DFT results

DFT (LDA) gives the neutral Ge vacancy (VGe) (site 2 of 3) in Si2CGe in P3m1 (simulation box of 36 atoms) a density of states within about 0.4 eV of the Fermi level of 0.207 states/eV per atom. revPBE predicts that the neutral Li vacancy (VLi) in Li2IrReO6 in R-3 (simulation box of 40 atoms) has a net spin moment of the cell of 0.996 μB and a largest spin moment on one atom of 0.233 μB.